At the r²SCAN level, layered hexagonal (held flat) AlN with Sc on 8.33% of the cation sites (clamped to the wurtzite phase's (0001) plane at -3% biaxial strain, one quasi-random Al44Sc4N48 cell) (remark: not checked against measurements) shows an energy referenced to the wurtzite film of 645.2 meV per formula unit.